{"formula": "YCu", "sg": "Pm3̄m", "case": "under 3 GPa", "xc": "SCAN", "D(E) averaged from about 0.2 eV below to about 0.2 eV above EF [states/eV per atom]": 0.530, "mean carrier speed at the Fermi energy [10⁵ m/s]": 6.499}
{"formula": "MoPt2-type VPt₂", "xc": "DFT (PBEsol)", "D(E) averaged from about 0.2 eV below to about 0.2 eV above EF [states/eV per atom]": 0.678, "mean carrier speed at the Fermi energy [10⁵ m/s]": 4.689}
{"formula": "SnTiS₃Se", "sg": "P3m1", "case": "under 6 GPa", "xc": "DFT-LDA", "D(E) averaged from about 0.2 eV below to about 0.2 eV above EF [states/eV per atom]": 0.455}
{"formula": "CaZn₄Cu", "sg": "Cmmm", "case": "biaxially strained by +0.75% in the (001) plane", "xc": "DFT (PBEsol)", "D(E) averaged from about 0.2 eV below to about 0.2 eV above EF [states/eV per atom]": 0.431, "average in-plane normal stress (+ tensile, − compressive) [GPa]": 1.119}
{"formula": "GaInAsSb", "sg": "C2/m", "case": "at 6 GPa", "xc": "SCAN", "D(E) averaged from about 0.2 eV below to about 0.2 eV above EF [states/eV per atom]": 0.341}
{"formula": "rutile NbO2", "sg": "P42/mnm", "xc": "DFT (PBE)", "D(E) averaged from about 0.2 eV below to about 0.2 eV above EF [states/eV per atom]": 0.501}
{"formula": "Pb₆SiC₃", "sg": "R3m", "xc": "vdW-DF2", "D(E) averaged from about 0.2 eV below to about 0.2 eV above EF [states/eV per atom]": 0.484}
{"formula": "Ag₂In", "sg": "P6₃/mmc", "case": "under 6 GPa", "xc": "AM05", "D(E) averaged from about 0.2 eV below to about 0.2 eV above EF [states/eV per atom]": 0.208}